First-principles data

With r2SCAN+rVV10, we obtain for the reaction [C6H13F3NSi]* + Hf(NMe2)4 → NMe2* + [C6H13F3NSi]Hf(NMe2)3* (Hf(NMe2)4 = tetrakis(dimethylamido)hafnium) at a full inhibitor layer of (dimethylamino)dimethyl(3,3,3-trifluoropropyl)silane (bound by SiMe2(C2H4CF3)(NMe2) → SiC6H13NF3* + CH3*; 1.3 per nm²) on bare W(110) surface (in-plane cell area 1.48 nm²) (remark: not checked against measurements; other bonds change too; the reference layer relaxed to a lower form) a reaction energy (from the separated reactants to the adsorbed products) of -0.60 eV. Calculations on the reaction HfCl4 → HfCl3* + Cl* at a full inhibitor layer of methanethiol (bound by MeSH + OH* → CH3S* + H2O; 3.3 per nm²), less one molecule per cell, on a-HfO2 with a surface OH coverage of 6.7 per nm² (in-plane cell area 1.19 nm²) with r2SCAN+rVV10 (remark: not checked against measurements; one patch of a glass that a learned potential made) yield a transition-state energy (relative to the separated reactants) of -0.98 eV, a shift of the transition-state energy by the inhibitor (inhibited less uninhibited surface, each at its best site) of 1.30 eV and a reaction energy (from the separated reactants to the adsorbed products) of -1.61 eV. With rev-vdW-DF2//r2SCAN+rVV10, we obtain for the reaction Ru(dmpd)* + H2 → RuH* + Hdmpd on methylated amorphous SiO2 (a model of SiOCH), with 2.8 Si-CH3 and 1.4 OH per nm², carrying the product of O-H* + Ru(dmpd)2 → O-Ru(dmpd)* + Hdmpd (in-plane cell area 1.45 nm²) (remark: not checked against measurements; a spin crossing wasn't calculated; one patch of a glass that a learned potential made; the precursor's own reaction is doubtful; the slab may have a lower form) an activation barrier (from the adsorbed state) of 0.28 eV and a transition-state energy (relative to the separated reactants) of -0.16 eV. With transition-state theory on r2SCAN+rVV10, we obtain for tricarbonyl(trimethylenemethane)ruthenium adsorbed on a full inhibitor layer of 1,2-ethanedithiol (bound by ethanedithiol → C2H5S2* + ½ H2; 3.4 per nm²), less one molecule per cell, on bare (100) face of TiN (10 Pa gas pressure, 1.78 nm² cell) (remark: not checked against measurements; the reference layer relaxed to a lower form; with estimated vibrations) a log10 of the equilibrium fractional coverage by the intact molecule, ignoring reactions (250 °C) of -6.4. Calculations on dicarbonyl(cyclopentadienyl)cobalt adsorbed on a full inhibitor layer of acetylacetone (enol) (bound by Hacac → C5H7O2* + ½ H2; 2.7 per nm²) on bare Cu(111) (1.48 nm² cell) with r2SCAN+rVV10 (remark: the inhibitors move aside, over an unknown barrier) yield a shortest distance from the molecule's Co to the surface's Cu of 2.54 Å, a shortest distance from the molecule's C to the surface's Cu of 1.94 Å, a height of the precursor's Co above the undisturbed layer's top heavy atom of -1.4 Å and a net Bader charge of the adsorbed molecule of -0.53 e. Calculations on the reaction [C6H15O3Si]* + HfCp2Me2 → Me* + [C6H15O3Si]Hf(C5H5)2Me* (HfCp2Me2 = bis(cyclopentadienyl)dimethylhafnium) at a full inhibitor layer of trimethoxy(propyl)silane (bound by Si(nPr)(OMe)3 → SiC6H15O3* + ½ H2; 1.9 per nm²) on bare Ru(0001) (1.57 nm² cell) with optB88-vdW//r2SCAN+rVV10 (remark: not checked against measurements) yield a reaction energy (from the separated reactants to the adsorbed products) of -0.33 eV.